Computed values

Crystal	Symmetry	System	Method	Remark	Result
CuAl2	I4/mcm	C16 structure, in tension along [100], other stresses relaxed	RPBE	not checked against measurements	engineering strain corresponding to the ideal tensile strength 11.2 %
Fe	Im3̄m, cubic	tensile axis ∥ [110], all other σij = 0	RPBE	not checked against measurements; functionals differ widely for this metal; in PBEsol an instability sets in before the peak	engineering strain corresponding to the ideal tensile strength 32.5 %
Sb₂Te₃	R3̄m, rhombohedral	tetradymite structure, [21̄1̄0] tension, transverse and shear stresses relaxed	rev-vdW-DF2	not checked against measurements; in r2SCAN+rVV10 an instability sets in before the peak	engineering strain corresponding to the ideal tensile strength 22.5 %
Pd₂Si	P6̄2m, hexagonal	Fe₂P-type, uniaxial tension along [0001], other stress components relaxed	RPBE	not checked against measurements; in r2SCAN an instability sets in before the peak	engineering strain corresponding to the ideal tensile strength 40 %
Ni3Al	Pm-3m	L12 structure, in tension along [111], other stresses relaxed	DFT-r2SCAN	not checked against measurements; in PBEsol an instability sets in before the peak	engineering strain corresponding to the ideal tensile strength 22.5 %
GaAs	F4̄3m, cubic	ordered N-for-As substitution (1 per 8 As sites), Ga₈As₇N (F4̄3m), uncharged cell, stretched in the [111] direction with all other strains free to relax	RPBE	not checked against measurements; the structure may change to another form before the highest stress; earlier instabilities weren't tested	engineering strain corresponding to the ideal tensile strength 17.8 %; relative change in ideal tensile strength (ITS) compared with the undoped material -23.4 %
ZnS	F4̄3m, cubic	tensile axis ∥ [110], all other σij = 0	DFT-r2SCAN	not checked against measurements	engineering strain corresponding to the ideal tensile strength 27.5 %
Pd	Fm3̄m, cubic	tensile axis ∥ [100], all other σij = 0	DFT-r2SCAN	not checked against measurements; a lower, probably false magnetic state was set aside; in r2SCAN an instability sets in before the peak	engineering strain corresponding to the ideal tensile strength 37.5 %